{"formula": "the reaction Ta(NH3)F3* → TaF3* + NH3* on N-terminated ε-TaN(10-11)", "xc": "rev-vdW-DF2", "Ta-N distance in the transition state (breaking bond) [Å]": 2.73, "magnitude of the transition state's imaginary frequency (rigid slab) [cm-1]": 162, "net Bader charge on the adsorbate in the transition state [e]": 0.06, "zero-point correction to the forward barrier [eV]": -0.04}